interstitial Ir in amorphous HfSiO$_{4}$ (for q = -1, averaged over cells with only the lowest-energy site of each counted) was studied in DFT (r2SCAN) (remark: this method missed its lab check; a learned potential made the glass), where its distance from Ir to its nearest atom equals 2.02 Å. One HCl molecule in organosilicate glass (SiCOH) with CH2 as a quarter of its bridges (modelled as Si32C16O48H32) (at one cell's bottleneck, in a ring of 10 Si, 3 C and 7 O atoms, centred 1.3 Å from the nearest atom of the undisturbed glass, closest contact H to O 1.71 Å) was studied in r2SCAN on r2SCAN+rVV10 geometries (remark: not checked against measurements; the glass is a bond-switching model; the top is approximate, as no saddle converged), where its barrier to permeation (highest point of the easiest path through the glass, relative to the free gas) equals 1.34 eV and its barrier to diffusion (highest point of the easiest path through the glass, relative to the lowest site) equals 1.61 eV. Within r2SCAN-D4/SMD//B3LYP-D4 with no outer waters, the aqueous conversion of [Cu(NO2)(H2O)3] (roughly tetrahedral, singlet, ligand bound by 1 N) to [Cu(NO2)(H2O)] (linear, singlet, ligand bound by 1 N) (balanced by liquid water; ligand, in any protonation state: nitrite) (remark: not checked against measurements) is found to have a standard Gibbs energy change at 25 °C of 6.2 kJ/mol. one Rh adatom on Si(111):F (one F on each surface Si) was studied in r2SCAN+rVV10 (remark: it lies within the top layers, so is no ordinary adatom; may depend on the cell and k-mesh; an idealized termination), where its distance to the nearest Si atom (at its lowest site) equals 2.34 Å, its height above the clean surface's outermost atom (at its lowest site) equals -1.78 Å and its magnitude of its Hirshfeld spin moment (at its lowest site) equals 0.12 μB. Within transition-state theory on r2SCAN+rVV10, the reaction Ru(EtCp)2 → C14H17Ru* + H* (by C-H scission; Ru(EtCp)2 = bis(ethylcyclopentadienyl)ruthenium) at a full inhibitor layer of acetic acid (bound by AcOH → C2H3O* + O* + ½ H2; 3.9 per nm²) on clean molybdenum (110) surface (1.54 nm² supercell, gas pressure 10 Pa) (remark: not checked against measurements; assumes that the H is carried off; with estimated vibrations) is found to have a log10 of the net rate per site in s⁻¹, ignoring competing reactions (150 °C) of -6.8, a log10 of the net rate per site in s⁻¹, ignoring competing reactions (250 °C) of -5.8 and a log10 of the net rate per site in s⁻¹, ignoring competing reactions (350 °C) of -5.1. Sulfur incorporated on the oxygen sublattice neighboring phosphorus incorporated on the silicon sublattice in alpha-quartz silica (space group P3$_{2}$21) (defect charge of +1) was studied in DFT (r2SCAN) (remark: such values missed their lab check), where its initial-state O 1s binding-energy shift from the perfect crystal (one atom 2.1 Å from the defect's centre, the lower in value of 2 sorts there) equals 2.29 eV, its initial-state O 1s binding-energy shift from the perfect crystal (one atom 2.1 Å from the defect's centre, the higher in value of 2 sorts there) equals 2.37 eV, its initial-state O 1s binding-energy shift from the perfect crystal (one atom 2.2 Å from the defect's centre) equals 2.49 eV, its initial-state Si 2p binding-energy shift from the perfect crystal (one atom 2.7 Å from the defect's centre) equals 1.13 eV, its initial-state Si 2p binding-energy shift from the perfect crystal (one atom 3.1 Å from the defect's centre) equals 1.32 eV and its initial-state O 1s binding-energy shift from the perfect crystal (one atom 3.1 Å from the defect's centre) equals 0.98 eV. Within r2SCAN+rVV10, charge-compensated Y/Sc co-doped polar orthorhombic ZrO$_{2}$ (Pca2_1) with Y on 6.25% and Sc on 6.25% of cation sites and vacancies on 3.12% of O sites (σ = 0, one Zr$_{28}$Y$_{2}$Sc$_{2}$O$_{62}$ SQS supercell, coherent polarization reversal with polar/spacer layer exchange) (remark: a more distorted form of the stress-free polar phase is lower) is found to have a volume per cation site (at the transition state) of 34.14 Å³ and a computed band gap (at the transition state) of 4.20 eV. Within CCSD(T)//ωB97X-D3(BJ), the gas-phase dissociative ionization e⁻ + AlFI2 → AlI2 + F⁺ + 2 e⁻ (remark: not checked against measurements) is found to have a thermochemical threshold energy at 0 K of 23.84 eV. the gas-phase reaction GaH2(NEt2) → GaH + HNEt2 was studied in transition-state theory on ωB97M-V//PBE0-D3(BJ) (remark: not checked against measurements), where its log10 of the high-pressure rate constant in s⁻¹ (200 °C) equals -14.2, its log10 of the high-pressure rate constant in s⁻¹ (300 °C) equals -9.3 and its log10 of the high-pressure rate constant in s⁻¹ (400 °C) equals -5.9. the complexation reaction [TaO(OH)$_{3}$(H$_{2}$O)$_{2}$] + H$_{2}$O$_{2}$ ⇌ [Ta(O$_{2}$)(OH)$_{3}$(H$_{2}$O)$_{2}$] + H$_{2}$O in aqueous medium (ligand, in any protonation state: peroxide) was studied in ωB97M-V/SMD//B3LYP-D4 with no outer waters (remark: not checked against measurements, and ωB97M-V/SMD's mean absolute error on binding constants is 8.1 log units), where its log10 of the equilibrium constant at 25 °C equals 6.3 and its standard Gibbs energy of reaction at 25 °C equals -35.8 kJ/mol. the gas-phase dissociation BMe2(NEtMe) → BMe(NEtMe) + CH3 was studied in ωB97M-V//ωB97X-D3(BJ) (remark: not checked against measurements), where its bond dissociation energy at 0 K equals 4.42 eV. Within r2SCAN+rVV10 with PBEsol's Born charges and ε∞, defective SrHfO$_{3}$ in the perovskite structure with 1 O vacancy and 2 Hf-site Y per 8 f.u. (stress-free Pm cell, most stable ordering found, pseudocubic frame with a ≤ b ≤ c, single-domain state at 0 K, strain held fixed) (remark: not checked against measurements) is found to have a permittivity between fields of ±1 MV/cm (along a) of 31.4, a polarization induced by 1 MV/cm (along a) of 2.69 μC/cm² and an energy density stored at 1 MV/cm (along a) of 1.35 J/cm³. HCl adsorbed on bare α-MoO3(010) (coverage 0.77 per nm², intact) was studied in rev-vdW-DF2//r2SCAN+rVV10 (remark: not checked against measurements), where its adsorption energy (negative if bound) equals -0.14 eV. the gas-phase reaction In(hfac) → In + hfac (hfac: hexafluoroacetylacetonato) was studied in a collision-limit estimate on r2SCAN-D4//PBE0-D3(BJ) (remark: not checked against measurements; spin-orbit coupling is treated only roughly), where its log10 of an upper bound on the high-pressure rate constant in s⁻¹ (200 °C) equals -28.3, its log10 of an upper bound on the high-pressure rate constant in s⁻¹ (300 °C) equals -20.3 and its log10 of an upper bound on the high-pressure rate constant in s⁻¹ (400 °C) equals -14.7. the gas-phase protolysis Al(CH3CH(CH3)O)(CH3)2 + N2H4 → Al(NH2NH)(CH3)2 + CH3CH(CH3)OH was studied in collision-limit rate theory on PBE0-D3(BJ)//ωB97X-D3(BJ) (remark: the same calculation in ωB97M-V missed its lab check on rates; no saddle was found, and the real rate may be far lower), where its log10 of an upper bound on the rate constant in cm³ molecule⁻¹ s⁻¹ (100 °C, high-pressure limit) equals -15.5, its log10 of an upper bound on the rate constant in cm³ molecule⁻¹ s⁻¹ (200 °C, high-pressure limit) equals -14.0, its log10 of an upper bound on the rate constant in cm³ molecule⁻¹ s⁻¹ (300 °C, high-pressure limit) equals -13.1 and its log10 of an upper bound on the rate constant in cm³ molecule⁻¹ s⁻¹ (400 °C, high-pressure limit) equals -12.3. Within HSE06 on r2SCAN+rVV10 geometries, wurtzite AlN alloyed with Zn and W at 6.25% and 2.08% of the cation sites, respectively (zero stress, single Al$_{44}$Zn$_{3}$WN$_{48}$ SQS, homogeneous polarization switching via the nonpolar h-BN-like phase) (remark: not checked against measurements) is found to have a switching barrier of 205.8 meV per formula unit. the aqueous cleavage of the Si-O bond of Si(OCH3)2(CH2OC(O)(CH2CH2CH3))-OCH3 by OH⁻ (3 further explicit waters, etchant at 1 mol/L, associative path) was studied in LC-ωPBE-D3(BJ)/SMD//B3LYP-D4 (remark: this method missed its lab check), where its Gibbs energy of the reactant complex relative to the separated reactants (25 °C) equals 38.2 kJ/mol, its Gibbs energy of the first transition state relative to the separated reactants (Si-O forms and H transfer, 25 °C) equals 70.5 kJ/mol, its Gibbs energy of the intermediate relative to the separated reactants (adduct, 25 °C) equals 17.9 kJ/mol, its Gibbs energy of the second transition state relative to the separated reactants (Si-O breaks and H transfer, 25 °C) equals 40.9 kJ/mol and its Gibbs energy of the product complex relative to the separated reactants (25 °C) equals -12.4 kJ/mol. Within r2SCAN ΔSCF, an O atom (neighbours Ga at 1.86 Å (which has 4 O), Zn at 1.94 Å (4 O), Zn at 2.06 Å (4 O), Zn at 2.09 Å (5 O); 2.32 Å from the defect) at an O vacancy (charge +2; the missing O was bonded to 1 In and 3 Zn; nearest metals Zn at 2.1 Å, In at 2.2 Å, Zn at 2.7 Å, Zn at 2.8 Å and Ga at 3.3 Å) in amorphous InGaZnO$_{4}$ with a low mass density of 5.53 g cm⁻³ (remark: not checked against measurements; a learned potential made the glass; without the cell's charged background, about 0.2 eV higher per unit of positive charge) is found to have a core-level O 1s binding-energy shift (relative to its element's mean in the defect-free film) of 0.88 eV. Within ωB97M-V//ωB97X-D3(BJ), the gas-phase dissociation SO2⁺ → SO⁺ + O (remark: not checked against measurements) is found to have a dissociation energy at 0 K of 3.44 eV. Within DFT (r2SCAN), an interstitial N$_{2}$ molecule in amorphous In-Ga-Zn oxide (In:Ga:Zn = 2:1:2) (charge 0, as an N2 molecule, with N bonded to In at 2.59 Å, and N bonded to no metal) (remark: a learned potential made the glass) is found to have a N-N bond length of 1.095 Å, a highest harmonic wavenumber of the defect's atoms, with the host held of 2369 cm-1 and a mean Bader charge of that N of -0.05 e. the reaction Rh(acac)(CO)* → Rh(CO)* + acac* on Si-terminated MnP-type RhSi(011) (axes b < a < c) (acac: acetylacetonate) was studied in harmonic transition-state theory on r2SCAN+rVV10//rev-vdW-DF2 (remark: the same calculation in rev-vdW-DF2 missed its lab check on barriers), where its log10 of the forward rate constant in s⁻¹ (200 °C) equals 1.1, its log10 of the forward rate constant in s⁻¹ (300 °C) equals 3.1, its log10 of the forward rate constant in s⁻¹ (400 °C) equals 4.5 and its log10 of the backward rate constant in s⁻¹ (300 °C, per site at unit coverages) equals 4.4. Within HSE06 on r2SCAN+rVV10 geometries, zinc blende GaN with Sc on 33.3% of the cation sites (stress-free, one quasi-random Ga32Sc16N48 cell) (remark: not checked against measurements) is found to have an energy relative to the wurtzite phase of 74.1 meV per formula unit. The initial uptake of MoCl5 after the inhibitor trimethoxy(propyl)silane (100 Pa; a full layer wherever it stays) on H-terminated Si(100)-(2×1) (one H per dimer atom) vs. a-SiO$_{2}$ (4.1 OH/nm²) (precursor partial pressure 10 Pa) was studied in transition-state theory on HSE06-D3(BJ)//r2SCAN+rVV10 (no better than guessing on published processes) (remark: r2SCAN+rVV10 missed its lab check on sticking probabilities; first steps on ideal surfaces, not a film's selectivity; one patch of a glass that a learned potential made; the slab has a lower form; this approach missed its lab check on selectivity; uptake on SiO2 may be too low), where its log10 of the uptake rate on H-terminated Si over that on SiO2 (250 °C) equals -1.2, its log10 of the uptake rate on H-terminated Si over that on SiO2 (400 °C) equals -1.0 and its log10 of the uptake rate on H-terminated Si over that on SiO2 (550 °C) equals -0.7. The reaction O(surface) + 2 HCl(g) → 2 Cl(surface) + H2O(g) on initially bare rutile SnO2(110), after replacing 2.3 O per nm² by 2 Cl each (1.29 nm² cell) was studied in HSE06//r2SCAN+rVV10 (remark: not checked against measurements; sensitive to the slab's thickness), where its mean reaction energy (from zero up to this coverage) equals -1.96 eV and its mean reaction energy (from 1.6 per nm² up to this coverage) equals -1.80 eV. the reaction Al(EtCp)Cl2* → AlCl2* + (EtCp)* on Al/Co-terminated CoAl(110) was studied in RPBE//rev-vdW-DF2 (remark: the program warned about an electronic state), where its activation barrier from the adsorbed reactant equals 0.30 eV and its energy of the transition state relative to the gas-phase reactant equals -0.81 eV. CCHC(O)CHC/Rh(211) was studied in RPBE//rev-vdW-DF2 (remark: the same calculation in rev-vdW-DF2 missed its lab check), where its formation energy (against CH4(g), H2O(g) and H2(g)) equals 7.25 eV. the gas-phase reaction CH3C(CH2)CH3 → CH3C(CH2)CH2 + H was studied in a collision-limit estimate on CCSD(T)//PBE0-D3(BJ) with Lindemann falloff (remark: not checked against measurements), where its log10 of an upper bound on the rate constant in s⁻¹ (300 °C, in 100 Pa of N2) equals -16.2. An In atom (bonded to 6 O; to 5 O without the defect; 1.86 Å from the defect) at an O vacancy (charge +2; the missing O was bonded to 3 In and 1 Zn; nearest metals Zn at 1.9 Å, In at 1.9 Å, In at 2.6 Å, In at 2.9 Å and In at 3.0 Å) in amorphous InGaZnO_x (In/Ga/Zn molar ratio 3/1/2) was studied in HSE06 on r2SCAN geometries (remark: such values missed their lab check, which had only other elements; a learned potential made the glass), where its quadrupole coupling C_Q of ¹¹⁵In equals 191 MHz. the insertion reaction MoCl$_{4}$ + SiCl$_{2}$ → Mo(SiCl$_{3}$)Cl$_{3}$ in the gas phase was studied in ωB97X-D3(BJ), where its Mo-Cl distance (reacting bond in the first reactant) equals 2.22 Å, its Mo-Cl Mayer bond order (reacting bond in the first reactant) equals 1.12 and its Hirshfeld charge on the Mo in the first reactant equals 0.61 e. Within hybrid DFT (HSE06), fluorine incorporated on the arsenic sublattice in gallium arsenide (charge state 0, optimized geometry with off-center F, similar to an interstitial-vacancy complex) is found to have an on-site force constant of F (softest direction) of 1.6 eV/Å², an on-site force constant of F (intermediate direction) of 2.8 eV/Å² and an on-site force constant of F (stiffest direction) of 6.3 eV/Å². Within hybrid DFT (HSE06), nickel incorporated on the silicon sublattice in zinc-blende silicon carbide (spin state with total moment 2 μB for defect charge 0 and 3 μB for defect charge -1) (remark: such values missed their lab check) is found to have an emission width at 0 K (electron capture at charge 0) of 0.35 eV and an emission width at 0 K (hole capture at charge -1) of 0.33 eV. Within LDA on r2SCAN+rVV10 geometries, I41/amd TiO$_{2}$ (anatase) as a freestanding (100) slab 8 cation layers thick ((2×1) cell, 2 NH$_{3}$(ads)/72 Å² on each side) (remark: not checked against measurements; sensitive to the arrangement of H) is found to have a magnitude of the difference between its faces' vacuum levels of 0.00 eV.